With PET-OMat corrected by r2SCAN+U, by classical dynamics, we obtain for orthorhombic BaCr₁₀O₁₅ [No. 64] (remark: an upper limit) a log₁₀ of the oxygen self-diffusion coefficient (or its upper limit) from molecular dynamics with a DFT-corrected interatomic potential at 1200 K with 2% of O sites vacant of -8.46 cm²/s and a log O-ion conductivity (or upper bound) at 1200 K with 2% O vacancies of -2.95 log₁₀ of S/cm.
With PET-MAD corrected by r2SCAN+U, by classical dynamics, we obtain for BaBi2O4 [C2/c] (element: O, temperature: 1200, vacancies: 2) a log₁₀ of the oxygen self-diffusion coefficient (or its upper limit) from molecular dynamics with a DFT-corrected interatomic potential at 1200 K with 2% of O sites vacant of -5.41 cm²/s, a log O-ion conductivity (or upper bound) at 1200 K with 2% O vacancies of -0.03 log₁₀ of S/cm and an Ea for O diffusion (2% O-site vacancies, DFT-corrected MLIP-MD) of 0.58 eV.
With PET-MAD corrected by r2SCAN+U, by classical dynamics, we obtain for trigonal BaMgO₂ [No. 152] (element: O, temperature: 1200, vacancies: 2) (remark: an upper limit) a log₁₀ of the oxygen self-diffusion coefficient (or its upper limit) from molecular dynamics with a DFT-corrected interatomic potential at 1200 K with 2% of O sites vacant of -8.27 cm²/s and a log O-ion conductivity (or upper bound) at 1200 K with 2% O vacancies of -2.90 log₁₀ of S/cm.
With PET-MAD corrected by r2SCAN, by classical dynamics, we obtain for cubic bismuth oxide [No. 227] (element: O, temperature: 1200, vacancies: 2) a log₁₀ of the oxygen self-diffusion coefficient (or its upper limit) from molecular dynamics with a DFT-corrected interatomic potential at 1200 K with 2% of O sites vacant of -4.85 cm²/s and an Ea for O diffusion (2% O-site vacancies, DFT-corrected MLIP-MD) of 0.41 eV.
Calculations on CaBi2O4 [C2/m] (element: O, temperature: 1200, vacancies: 2) with PET-MAD corrected by r2SCAN+U, by classical dynamics yield a log₁₀ of the oxygen self-diffusion coefficient (or its upper limit) from molecular dynamics with a DFT-corrected interatomic potential at 1200 K with 2% of O sites vacant of -6.06 cm²/s, a log O-ion conductivity (or upper bound) at 1200 K with 2% O vacancies of -0.41 log₁₀ of S/cm and an Ea for O diffusion (2% O-site vacancies, DFT-corrected MLIP-MD) of 1.53 eV.
Calculations on rhombohedral neodymium aluminate (element: O, temperature: 1200, vacancies: 2) with PET-OMat corrected by r2SCAN, by classical dynamics (remark: from simulated cells that differ widely) yield a log₁₀ of the oxygen self-diffusion coefficient (or its upper limit) from molecular dynamics with a DFT-corrected interatomic potential at 1200 K with 2% of O sites vacant of -7.16 cm²/s, a log O-ion conductivity (or upper bound) at 1200 K with 2% O vacancies of -1.54 log₁₀ of S/cm and an Ea for O diffusion (2% O-site vacancies, DFT-corrected MLIP-MD) of 0.72 eV.
With PET-OMat corrected by r2SCAN+U, by classical dynamics, we obtain for infinite-layer CaCuO₂ (remark: perhaps an upper limit) a log₁₀ of the oxygen self-diffusion coefficient (or its upper limit) from molecular dynamics with a DFT-corrected interatomic potential at 1200 K with 2% of O sites vacant of -7.07 cm²/s.
Calculations on LuBi3O6 [P21/m] (element: O, temperature: 1200, vacancies: 2) with PET-MAD corrected by r2SCAN+U, by classical dynamics yield a log₁₀ of the oxygen self-diffusion coefficient (or its upper limit) from molecular dynamics with a DFT-corrected interatomic potential at 1200 K with 2% of O sites vacant of -5.30 cm²/s, a log O-ion conductivity (or upper bound) at 1200 K with 2% O vacancies of 0.27 log₁₀ of S/cm and an Ea for O diffusion (2% O-site vacancies, DFT-corrected MLIP-MD) of 0.53 eV.
Calculations on triclinic Bi₂Mg₆O₉ [No. 2] (element: O, temperature: 1200, vacancies: 2) with PET-MAD corrected by r2SCAN, by classical dynamics yield a log₁₀ of the oxygen self-diffusion coefficient (or its upper limit) from molecular dynamics with a DFT-corrected interatomic potential at 1200 K with 2% of O sites vacant of -5.89 cm²/s, a base-10 logarithm of the oxygen ion conductivity (or its upper limit) at 1200 K with 2% vacancies on the oxygen sublattice from molecular dynamics using a DFT-corrected interatomic potential of -0.28 S/cm and an Ea for O diffusion (2% O-site vacancies, DFT-corrected MLIP-MD) of 0.52 eV.
Calculations on yttrium hafnate pyrochlore (element: O, temperature: 1200, vacancies: 2) with PET-MAD corrected by r2SCAN+U, by classical dynamics yield a log₁₀ of the oxygen self-diffusion coefficient (or its upper limit) from molecular dynamics with a DFT-corrected interatomic potential at 1200 K with 2% of O sites vacant of -7.23 cm²/s, a log O-ion conductivity (or upper bound) at 1200 K with 2% O vacancies of -1.67 log₁₀ of S/cm and an Ea for O diffusion (2% O-site vacancies, DFT-corrected MLIP-MD) of 0.83 eV.
With PET-MAD corrected by r2SCAN+U, by classical dynamics, we obtain for tetragonal HfTi₃O₈ [No. 115] (element: O, temperature: 1200, vacancies: 2) (remark: from simulated cells that differ widely) a log₁₀ of the oxygen self-diffusion coefficient (or its upper limit) from molecular dynamics with a DFT-corrected interatomic potential at 1200 K with 2% of O sites vacant of -7.31 cm²/s, a log O-ion conductivity (or upper bound) at 1200 K with 2% O vacancies of -1.06 log₁₀ of S/cm and an Ea for O diffusion (2% O-site vacancies, DFT-corrected MLIP-MD) of 0.73 eV.
Calculations on tetragonal LuBi₂O₄Cl [No. 123] (element: O, temperature: 1200, vacancies: 2) with PET-MAD corrected by r2SCAN+U, by classical dynamics yield a log₁₀ of the oxygen self-diffusion coefficient (or its upper limit) from molecular dynamics with a DFT-corrected interatomic potential at 1200 K with 2% of O sites vacant of -6.38 cm²/s, a log O-ion conductivity (or upper bound) at 1200 K with 2% O vacancies of -0.82 log₁₀ of S/cm and an Ea for O diffusion (2% O-site vacancies, DFT-corrected MLIP-MD) of 0.42 eV.
With PET-MAD corrected by r2SCAN+U, by classical dynamics, we obtain for tetragonal strontium titanate (element: O, temperature: 1200, vacancies: 2) a log₁₀ of the oxygen self-diffusion coefficient (or its upper limit) from molecular dynamics with a DFT-corrected interatomic potential at 1200 K with 2% of O sites vacant of -6.81 cm²/s, a log O-ion conductivity (or upper bound) at 1200 K with 2% O vacancies of -1.29 log₁₀ of S/cm and an Ea for O diffusion (2% O-site vacancies, DFT-corrected MLIP-MD) of 0.61 eV.
With PET-MAD corrected by r2SCAN, by classical dynamics, we obtain for SrPbO3 [R-3c] (element: O, temperature: 1200, vacancies: 2) a log₁₀ of the oxygen self-diffusion coefficient (or its upper limit) from molecular dynamics with a DFT-corrected interatomic potential at 1200 K with 2% of O sites vacant of -6.34 cm²/s, a base-10 logarithm of the oxygen ion conductivity (or its upper limit) at 1200 K with 2% vacancies on the oxygen sublattice from molecular dynamics using a DFT-corrected interatomic potential of -1.01 S/cm and an Ea for O diffusion (2% O-site vacancies, DFT-corrected MLIP-MD) of 0.48 eV.
Calculations on Pb2ThO4 [P4/nmm] (element: O, temperature: 1200, vacancies: 2) with PET-MAD corrected by r2SCAN+U, by classical dynamics yield a log₁₀ of the oxygen self-diffusion coefficient (or its upper limit) from molecular dynamics with a DFT-corrected interatomic potential at 1200 K with 2% of O sites vacant of -6.06 cm²/s, a log O-ion conductivity (or upper bound) at 1200 K with 2% O vacancies of -0.56 log₁₀ of S/cm and an Ea for O diffusion (2% O-site vacancies, DFT-corrected MLIP-MD) of 0.56 eV.
Calculations on rhombohedral sodium lanthanum titanate [No. 155] (element: O, temperature: 1200, vacancies: 2) with PET-MAD corrected by r2SCAN, by classical dynamics yield a log₁₀ of the oxygen self-diffusion coefficient (or its upper limit) from molecular dynamics with a DFT-corrected interatomic potential at 1200 K with 2% of O sites vacant of -6.55 cm²/s, a log O-ion conductivity (or upper bound) at 1200 K with 2% O vacancies of -0.91 log₁₀ of S/cm and an Ea for O diffusion (2% O-site vacancies, DFT-corrected MLIP-MD) of 0.52 eV.
Calculations on tetragonal LaBi₂O₄Cl [No. 123] (element: O, temperature: 1200, vacancies: 2) with PET-MAD corrected by r2SCAN, by classical dynamics yield a log₁₀ of the oxygen self-diffusion coefficient (or its upper limit) from molecular dynamics with a DFT-corrected interatomic potential at 1200 K with 2% of O sites vacant of -5.55 cm²/s, a log O-ion conductivity (or upper bound) at 1200 K with 2% O vacancies of 0.07 log₁₀ of S/cm and an Ea for O diffusion (2% O-site vacancies, DFT-corrected MLIP-MD) of 0.28 eV.
Calculations on monoclinic YBi₃O₆ [No. 4] (element: O, temperature: 1200, vacancies: 2) with PET-MAD corrected by r2SCAN, by classical dynamics yield a log₁₀ of the oxygen self-diffusion coefficient (or its upper limit) from molecular dynamics with a DFT-corrected interatomic potential at 1200 K with 2% of O sites vacant of -5.41 cm²/s, a log O-ion conductivity (or upper bound) at 1200 K with 2% O vacancies of 0.04 log₁₀ of S/cm and an Ea for O diffusion (2% O-site vacancies, DFT-corrected MLIP-MD) of 0.67 eV.
Calculations on β-magnesium molybdate [No. 12] (element: O, temperature: 1200, vacancies: 2) with PET-MAD corrected by r2SCAN+U, by classical dynamics yield a log₁₀ of the oxygen self-diffusion coefficient (or its upper limit) from molecular dynamics with a DFT-corrected interatomic potential at 1200 K with 2% of O sites vacant of -7.83 cm²/s, a log O-ion conductivity (or upper bound) at 1200 K with 2% O vacancies of -2.56 log₁₀ of S/cm and an Ea for O diffusion (2% O-site vacancies, DFT-corrected MLIP-MD) of 0.78 eV.
With PET-MAD corrected by r2SCAN+U, by classical dynamics, we obtain for AcGaO3 [R-3c] (element: O, temperature: 1200, vacancies: 2) a log₁₀ of the oxygen self-diffusion coefficient (or its upper limit) from molecular dynamics with a DFT-corrected interatomic potential at 1200 K with 2% of O sites vacant of -6.97 cm²/s, a log O-ion conductivity (or upper bound) at 1200 K with 2% O vacancies of -1.47 log₁₀ of S/cm and an Ea for O diffusion (2% O-site vacancies, DFT-corrected MLIP-MD) of 0.69 eV.
Calculations on CaTiO3 [R-3c] (element: O, temperature: 1200, vacancies: 2) with PET-MAD corrected by r2SCAN+U, by classical dynamics yield a log₁₀ of the oxygen self-diffusion coefficient (or its upper limit) from molecular dynamics with a DFT-corrected interatomic potential at 1200 K with 2% of O sites vacant of -6.49 cm²/s, a log O-ion conductivity (or upper bound) at 1200 K with 2% O vacancies of -0.80 log₁₀ of S/cm and an Ea for O diffusion (2% O-site vacancies, DFT-corrected MLIP-MD) of 0.49 eV.
Calculations on La10Mg5Ga2Ge3O29 [P1] (element: O, temperature: 1200, vacancies: 2) with PET-MAD corrected by r2SCAN+U, by classical dynamics yield a log₁₀ of the oxygen self-diffusion coefficient (or its upper limit) from molecular dynamics with a DFT-corrected interatomic potential at 1200 K with 2% of O sites vacant of -6.05 cm²/s, a log O-ion conductivity (or upper bound) at 1200 K with 2% O vacancies of -0.44 log₁₀ of S/cm and an Ea for O diffusion (2% O-site vacancies, DFT-corrected MLIP-MD) of 0.51 eV.